| Formula | Symmetry | Case | Functional | Remark | Result |
|---|---|---|---|---|---|
| akimotoite (MgSiO$_3$) | - | Fe substitutional on Si, sublattice concentration 1/14 | BEEF-vdW | - | net μ$_{spin}$ per cell 2 μ_B; largest single-site spin moment (m$_{max}$) 1.769 μ_B |
| TaCl$_4$ | C2/m | neutral Cl vacancy defect (site 3 of 3), 40 atoms/cell | vdW-DF2 | - | net μ$_{spin}$ per cell 0.994 μ_B; largest single-site spin moment (m$_{max}$) 0.325 μ_B |
| ordered HfS$_{0.5}$Se$_{1.25}$Te$_{0.25}$ | Pm | neutral Se vacancy defect (site 2 of 5), 48 atoms/cell | r²SCAN+D3(BJ)-ATM | doubtful: the moment doesn't fit the electron count, so bands are partly filled on this k-mesh | net μ$_{spin}$ per cell 0.500 μ_B; largest single-site spin moment (m$_{max}$) 0.057 μ_B |
| Cs$_2$IrF$_2$Br$_4$ | C2/m | Bi substitutional on Ir, sublattice concentration 1/4 | r²SCAN | - | net μ$_{spin}$ per cell 3.944 μ_B; largest single-site spin moment (m$_{max}$) 0.688 μ_B |
| CaMgVO$_4$F | C2/c | Ag substitutional on Ca, sublattice concentration 1/4 | GGA-PBEsol | - | net μ$_{spin}$ per cell 1 μ_B; largest single-site spin moment (m$_{max}$) 0.444 μ_B |
| RbCrSe$_2$ | R$\bar{3}$m | neutral Li interstitial, 28 atoms/cell | LAK | - | net μ$_{spin}$ per cell 22 μ_B; largest single-site spin moment (m$_{max}$) 3.367 μ_B |
| Cd$_3$O$_2$S | Cc | As substitutional on S, sublattice concentration 1/6 | r²SCAN+D3(BJ)-ATM | - | net μ$_{spin}$ per cell 1 μ_B; largest single-site spin moment (m$_{max}$) 0.383 μ_B |
| SrCu$_2$O$_2$ | I4$_1$/amd | Pt substitutional on Cu, sublattice concentration 1/12 | GGA-PBEsol | doubtful | net μ$_{spin}$ per cell 0.456 μ_B; largest single-site spin moment (m$_{max}$) 0.101 μ_B |
| ZnN$_6$ | P1 | neutral Ag interstitial, 28 atoms/cell | r²SCAN | - | net μ$_{spin}$ per cell 1 μ_B; largest single-site spin moment (m$_{max}$) 0.125 μ_B |
| scheelite-type LuVO$_4$ | - | K substitutional on Lu, sublattice concentration 1/8 | GGA-PBEsol | doubtful: the moment doesn't fit the electron count, so bands are partly filled on this k-mesh | net μ$_{spin}$ per cell 1.739 μ_B; largest single-site spin moment (m$_{max}$) 0.107 μ_B |
| ordered InP$_{0.25}$As$_{0.375}$Sb$_{0.375}$ | Cm | Zn substitutional on In (site 1 of 8), sublattice concentration 1/24 | r²SCANh | doubtful | net μ$_{spin}$ per cell 0.500 μ_B; largest single-site spin moment (m$_{max}$) 0.051 μ_B |
| Cs2NiP2S6 | P21/c | neutral P-on-Ni antisite, 44-atom cell | r²SCAN | - | net μ$_{spin}$ per cell 5 μ_B; largest single-site spin moment (m$_{max}$) 1.454 μ_B |
| fergusonite LuTaO$_4$ | C2/c | Pd substitutional on Lu, sublattice concentration 1/4 | r²SCAN+D3(BJ)-ATM | - | net μ$_{spin}$ per cell 1 μ_B; largest single-site spin moment (m$_{max}$) 0.616 μ_B |
| CuCrGeS$_4$ | C2/m | neutral antisite S on the Ge sublattice, 28 atoms/cell | SCAN+rVV10 | - | net μ$_{spin}$ per cell 0.000 μ_B; largest single-site spin moment (m$_{max}$) 2.801 μ_B |
| β-Li$_3$TaO$_4$ | C2/c | Ni substitutional on Li (site 1 of 3), sublattice concentration 1/12 | r²SCAN | - | net μ$_{spin}$ per cell 1 μ_B; largest single-site spin moment (m$_{max}$) 1.005 μ_B |
| chalcopyrite CdSiP$_2$ | - | Gd substitutional on Cd, sublattice concentration 1/8 | PBEsol+SOC | doubtful | net μ$_{spin}$ per cell 7.271 μ_B; largest single-site spin moment (m$_{max}$) 6.713 μ_B; maximum absolute local orbital moment 0.248 μ_B |
| antiperovskite MgCo$_3$C | - | Li substitutional on Mg, sublattice concentration 1/8 | HSE03 | doubtful | net μ$_{spin}$ per cell 44.45 μ_B |
| chalcopyrite CuGaSe$_2$ | - | vanadium substitutional on Ga, sublattice concentration 1/8 | r²SCAN | - | net μ$_{spin}$ per cell 2 μ_B; largest single-site spin moment (m$_{max}$) 1.990 μ_B |
| Ga$_2$Al$_2$NP$_3$ | P3m1 | C substitutional on P (next to 1 Al and 3 Ga), 16.7% C-doped | HISS | doubtful | net μ$_{spin}$ per cell 0.500 μ_B; largest single-site spin moment (m$_{max}$) 0.289 μ_B |
| In$_2$Ga$_5$PAs$_6$ | R3m | neutral As self-interstitial, 42 atoms/cell | GGA-PBEsol | doubtful: it relaxed to a cell whose proportions differ from the given one's by over 8% | net μ$_{spin}$ per cell 0.353 μ_B; largest single-site spin moment (m$_{max}$) 0.044 μ_B |
| ordered AlAs$_{0.75}$Sb$_{0.25}$ | I2$_1$2$_1$2$_1$ | Sn substitutional on Sb, sublattice concentration 1/4 | HSEsol | doubtful | net μ$_{spin}$ per cell 1 μ_B |
| Ba$_2$CN$_2$Br$_2$ | C2/m | Te substitutional on Br, sublattice concentration 1/8 | TM | - | net μ$_{spin}$ per cell 1 μ_B; largest single-site spin moment (m$_{max}$) 0.394 μ_B |
| Zn2SnSiN4 | I-4 | neutral Sn vacancy, 40-atom cell | GGA-PBEsol | - | net μ$_{spin}$ per cell 4 μ_B; largest single-site spin moment (m$_{max}$) 0.517 μ_B |
| Al$_2$SSe$_2$ | I4$_1$md | As substitutional on S, sublattice concentration 1/6 | GGA-PBEsol | - | net μ$_{spin}$ per cell 1 μ_B; largest single-site spin moment (m$_{max}$) 0.404 μ_B |